r2SCAN gives defect-free fcc Cu (uniaxial tension normal to (553) at 0 K, lateral lattice fixed, no shear, minimal cell (slip suppressed)) a mean lateral stress (at the highest normal stress, tension positive) of 11.3 GPa.
PBEsol gives the Au_{i} defect in wurtzite BeO in P63mc (minimum-energy geometry along the jump path) (remark: a rival form or path lies close; not checked against measurements) a relaxation volume (charge +1, Fermi level at the valence band top) of 25.1 Å³ and a relaxation volume (charge +1, Fermi level at the conduction band bottom) of 32.8 Å³.
transition-state theory on RPBE with r2SCAN+rVV10's prefactor predicts that a stepped Ir(100) surface with a single Pt adatom at a close-packed step (remark: the same calculation in r2SCAN+rVV10 missed its lab check on barriers) has a rate per path of hopping on the terrace (25 °C) of 0.0016 s⁻¹, a rate per path of hopping on the terrace (100 °C) of 1.8 s⁻¹, a rate per path of hopping on the terrace (250 °C) of 5000 s⁻¹ and a rate per path of hopping on the terrace (400 °C) of 410000 s⁻¹.
HSE06 predicts that an O vacancy with added N near the interface of Al2O3 on GaN(0001) (1.1 Å into the amorphous Al2O3 from interface 2, the N face, (000-1), of GaN against Al2O3) (remark: one site in one model; this method missed its lab check) has an isotropic N-14 hyperfine coupling of the atom with the most spin (charge state 0) of 26.5 MHz.